Computed values

Within DFT-LDA, cubic Ni2CuSn (#225) is found to have an electronic density of states near the Fermi level (within about 0.2 eV) of 0.510 states/eV per atom and an average band velocity magnitude at EF of 6.537 10⁵ m/s.
CsCl-type RuSi (#221) (+2% (001) biaxial strain, out-of-plane dimension fixed) was studied in GGA-PBEsol, where its electronic density of states near the Fermi level (within about 0.2 eV) equals 0.130 states/eV per atom, its elastic strain energy equals 18.74 meV per atom and its half-trace of the in-plane stress tensor (compression negative) equals 12.12 GPa.
A freestanding sheet of WReO6 was studied in r²SCAN+rVV10 (remark: doubtful), where its electronic density of states near the Fermi level (within about 0.2 eV) equals 0.194 states/eV per atom.
Cr3Ir (Pm-3n) was studied in GGA-PBE (remark: doubtful), where its electronic density of states near the Fermi level (within about 0.2 eV) equals 1.528 states/eV per atom.